Simulation summary

- cubic perovskite LaAlO3: DFT-PBE a-axis lattice constant 3.817 Å, ρ_calc 6.387 g/cm³, nearest-neighbor distance averaged over all atoms 2.067 Å, mean La–neighbor distance (12 nearest neighbors) 2.699 Å; vs measured: a = 3.79 Å (E2_1 (perovskite type)); LaAlO3 (pseudocubic perovskite, R-3c): density 6.51 g/cm³ (single crystal, 298 K)
- SnGeSi10 [Cm], P substituting for Si (site 1 of 10), 1 in 30: DFT-r2SCAN a-axis lattice constant 14.50 Å, length of lattice vector b 3.908 Å, lattice parameter c 9.344 Å, average nearest-neighbor distance at the 4-coordinate dopant site 2.375 Å, ΔV/V (per-atom volumes) -0.425 %